With r2SCAN+rVV10, we obtain for Sm₂(C₄O₄)₃·4H₂O (space group P2₁/c) an electron mass within layers of 1.8 m_e, an electron density of states mass of 4.8 m_e, an effective density of conduction states at 300 K of 2.6e+20 per cm³, a distance to the next conduction band of 0.00 eV, a hole mass of 14 m_e and a hole mass within layers of 15 m_e.
With r²SCAN, we obtain for Mo₂RuB₂ (space group Pnnm) an interband ε2 (3 eV) of 19 and an interband ε2 (5 eV) of 13.
With r²SCAN, we obtain for Sc₃Pd₁₂Ga (space group P4/mmm) a formation energy of -0.77 eV per atom.
Calculations on SrPtSi₃ (space group I4mm) with r²SCAN yield a mean Bader basin volume (Sr) of 17.0 Å³, a mean Bader basin volume (Pt) of 25.8 Å³ and a mean Bader basin volume (Si) of 16.6 Å³.